{"compound": "LiNiO2 (lithium nickelate)", "space_group": "No. 12", "method": "GGA-PBE", "shortest distance from Ni to another atom [Å]": 1.908}